Simulation summary

TM run on orthorhombic Ba₂BiSb₂ [Immm, #71] finished: D(E) averaged from about 0.2 eV below to about 0.2 eV above E_F = 0.439 states/eV per atom
r2SCAN+rVV10 run on NiCu5 [P-6m2] finished: D(E) averaged from about 0.2 eV below to about 0.2 eV above E_F = 0.443 states/eV per atom, direction-averaged ω_p = 7.043 eV, in-plane Drude plasma frequency = 7.490 eV, unscreened plasma frequency along c = 6.051 eV, product of resistivity and electron mean free path, averaged over directions = 7.213 10⁻¹⁶ Ω m², in-plane ρ_0 × λ (⊥ c) = 6.146 10⁻¹⁶ Ω m²
LDA+U+SOC run on hexagonal Y₂Ni₂Te [P6̄m2, #187] finished: D(E) averaged from about 0.2 eV below to about 0.2 eV above E_F = 1.182 states/eV per atom
r²SCAN run on monoclinic SiC [Cm, #8], at a pressure of 3 GPa finished: D(E) averaged from about 0.2 eV below to about 0.2 eV above E_F = 0.147 states/eV per atom
BEEF-vdW run on SnGe [P-3m1], +0.8% biaxial strain in the (0001) plane finished: D(E) averaged from about 0.2 eV below to about 0.2 eV above E_F = 0.234 states/eV per atom, Fermi velocity averaged over the Fermi surface = 3.701 10⁵ m/s, strain energy = 0.891 meV per atom, avg. in-plane stress (+ = tension) = 0.639 GPa
SG4 run on tetragonal ScAlGa [I4/mmm, #139] finished: D(E) averaged from about 0.2 eV below to about 0.2 eV above E_F = 0.508 states/eV per atom
r2SCAN+rVV10 run on ZrNbMo [P3m1] finished: D(E) averaged from about 0.2 eV below to about 0.2 eV above E_F = 0.992 states/eV per atom, Fermi velocity averaged over the Fermi surface = 4.206 10⁵ m/s
LDA run on orthorhombic BaAgO₂ [Cmcm, #63] finished: D(E) averaged from about 0.2 eV below to about 0.2 eV above E_F = 0.814 states/eV per atom